Calculated properties

| Crystal | Symmetry | Method | Plasma frequency [eV] | Rms Fermi velocity [×10⁵ m/s] | Resistivity times mean free path [×10⁻¹⁶ Ω m²] | Lowest plasma frequency [eV] | Highest plasma frequency [eV] | Resistivity times mean free path along best axis [×10⁻¹⁶ Ω m²] |
|---|---|---|---|---|---|---|---|---|
| La2Ni4PdGe3 | P-4m2 | r2SCAN meta-GGA | 3.87 | 3.73 | 13.1 | 2.28 | 4.46 | 9.90 |